Calculated properties

DFT-r2SCAN run on (101) orthorhombic ferrous disulfide surface, S termination above Fe, from the bulk band edges finished: electron affinity = 3.81 eV
DFT-r2SCAN run on (110) monoclinic YBaF5 surface (C2/c, No. 15), F termination above Ba, from the bulk band edges finished: electron affinity = -0.32 eV
DFT-HSE06 run on BiCuPdS3 (P212121), (100) surface, ending in Bi over half a plane of S, Bi, Cu, 2 Pd, Cu and 6 S, from the bulk band edges finished: electron affinity = 3.09 eV
DFT-HSE06 run on (010) monoclinic LaSiP3 surface (P21/c, No. 14), P termination above La, from the bulk band edges finished: electron affinity = 2.81 eV
DFT-HSE06 run on (101) tetragonal Bi4Ba8OF2 surface (I4/mmm, No. 139), BaO termination above Ba, from the bulk band edges finished: electron affinity = 1.41 eV
r2SCAN+U run on (01-12) trigonal barium nickel tantalate surface (P-3m1, No. 164), half a layer of O termination above Ba, from the bulk band edges finished: electron affinity = 1.77 eV
DFT-r2SCAN run on (211) tetragonal BiInPd2Ti2 surface (I-42d, No. 122), Pd termination above TiBi and Pd, from the bulk band edges finished: electron affinity = 3.92 eV
DFT-r2SCAN run on (100) triclinic copper(II) orthoarsenate surface (P-1, No. 2), half a layer of Cu termination above O, O, Cu, O and As, from the bulk band edges finished: electron affinity = 5.53 eV